{"compound": "Na3BaLuSe4", "space_group": "P-43m", "system": "+0.5% uniaxial deformation along [001]", "method": "HSE06@PBE", "calculated band gap E_g [eV]": 3.24}
{"compound": "alpha-tin monoxide", "system": "+3% biaxial strain parallel to (001)", "method": "r2SCAN+rVV10", "calculated band gap E_g [eV]": 0.69, "observed": "unstrained SnO (P4/nmm): band gap = 0.7 eV (indirect, optical absorption)"}
{"compound": "ordered Cd0.5Mg0.25Zn0.25Te", "space_group": "Aem2", "method": "DFT (PBEsol)", "hole conductivity effective mass (directional harmonic mean) [m_0]": 0.210}
{"compound": "PbHgTe2", "space_group": "R-3m", "method": "DFT (PBE)", "formation energy from the elements [eV atom⁻¹]": -0.18}
{"compound": "Mo7Ag", "space_group": "C2/m", "system": "ε_biax = +2% in the (001) plane, all other strains zero", "method": "EAM (force field)", "strain energy [meV/atom]": 18.69, "half-trace of the in-plane stress tensor (compression negative) [GPa]": 8.951}
{"compound": "InGa5As6", "space_group": "P3m1", "system": "-3% uniaxial strain along [0001]", "method": "DFT (PBEsol)", "strain energy [meV/atom]": 8.654, "σ (uniaxial, tension positive) [GPa]": -4.056}
{"compound": "ordered Sc0.6Al0.4N", "space_group": "R-3m", "system": "+2% biaxial strain parallel to (11-20)", "method": "SevenNet-0 (machine-learned potential)", "volume [Å^3/atom]": 10.5}
{"compound": "wolframite-type scandium tantalate", "method": "MACE-MPA-0 (machine-learned potential)", "K_0 [GPa]": 167}
{"compound": "C14 ScMn2", "space_group": "P63/mmc", "method": "DFT (PBEsol)", "crystal density [g/cm3]": 6.426, "mean nearest-neighbour (NN) spacing [Å]": 2.526, "lattice parameter a [Å]": 4.827, "lattice parameter c [Å]": 7.932, "⟨d_NN⟩ (Sc site, 16-fold coordination) [Å]": 2.864, "observed": "a = 5.033, c = 8.278 Å (MgZn2 type (C14))"}
{"compound": "In2GaAl2As5", "space_group": "Imm2", "method": "DFT (PBEsol)", "calculated band gap E_g [eV]": 0.51}
{"compound": "MgZn7O8", "space_group": "Cm", "system": "+3% uniaxial strain along [100]", "method": "DFT (PBEsol)", "lattice parameter a [Å]": 22.23, "b lattice parameter [Å]": 3.217, "lattice parameter c [Å]": 5.572, "crystal density [g/cm3]": 5.291, "mean nearest-neighbour (NN) spacing [Å]": 1.977, "shortest Mg–X distance (X in the first shell) [Å]": 1.965}
{"compound": "4H-tin disulfide", "method": "rev-vdW-DF2", "volume [Å^3/atom]": 23.4}
{"compound": "WSiC2", "space_group": "I-42d", "system": "-1% biaxial strain parallel to (001)", "method": "DFT (PBEsol)", "strain along the (001) plane normal [%]": 1.302}
{"compound": "LaAl2B", "space_group": "P6_222", "system": "-2% uniaxial deformation along [11-20]", "method": "DFT (PBE)", "N(E) within ~0.4 eV of E_F [states/eV per atom]": 0.483, "strain energy [meV/atom]": 2.348, "σ (uniaxial, tension positive) [GPa]": -1.778}
{"compound": "Gd2Fe15Pt2B3", "space_group": "R-3m", "method": "PBE+U", "lattice parameter a [Å]": 8.778, "lattice parameter c [Å]": 12.65}
{"compound": "ordered SnTe0.5S0.5", "space_group": "P4/mmm", "method": "DFT (r2SCAN)", "Hill-averaged shear modulus G_H [GPa]": 29.05, "VRH-averaged elastic modulus E [GPa]": 72.72, "elastic stiffness constant C11 [GPa]": 87.15, "elastic stiffness constant C12 [GPa]": 51.11, "elastic stiffness constant C13 [GPa]": 8.21, "elastic stiffness constant C33 [GPa]": 129.8}